Simulation summary

## Rh2ThB2C (space group I4/mmm)
r2SCAN meta-GGA results
superconducting transition temperature for μ* = 0.10: 0.00 K
superconducting transition temperature for μ* = 0.16: 0.00 K